Simulation summary

We ran r2SCAN+rVV10 on a sheet of CrPd₂O₆ (space group #12) (3 layers) and found that its electron work function is 7.72 eV.
When the (101̄0) facet of Y₃NiCu₂Al₃ (space group #189) (12.0 Å film) is calculated with r2SCAN, the electron work function is 2.95 eV.
We ran r2SCAN on the (100) surface of Ag4Zn2Ga5 (space group C2/m) (9.5 Å film) and found that its electron work function is 4.33 eV.
We ran r2SCAN on the (111) facet of CrIr₃ (space group #221) (4.4 Å film) (remark: doubtful) and found that its electron work function is 4.96 eV.
We ran rev-vdW-DF2 on the (001) surface of NbV6Mo2 (space group C2/m) (8.7 Å film) and found that its electron work function is 3.87 eV.
We ran PBEsol on a neutral vanadium-on-Zr antisite defect in a sheet of Zr₂VSe₆ (36-atom cell) and found that its electron work function is 5.49 eV.
We ran PBEsol on the (100) facet of Co₂PtPd (space group #129) (6.6 Å film) and found that its electron work function is 4.90 eV.
We ran HSE06 on the (110) facet of BaCu₄P₂ (space group #12) (3.8 Å film) and found that its electron work function is 3.87 eV.
We ran r2SCAN on the (001) facet of Hf₃AuGa₃ (space group #12) (12.5 Å film) and found that its electron work function is 4.22 eV.
When the (101̄0) facet of Ni₆Zn₂Ge (space group #189) (11.7 Å film) is calculated with HSE06, the electron work function is 4.57 eV.
When a sheet of V2Se (space group P4/nmm) (1 layer) is calculated with HSE06+D3(BJ), the electron work function is 4.03 eV.
We ran WC on the (110) facet of MgRh₂Al (space group #123) (8.5 Å film) and found that its electron work function is 4.29 eV.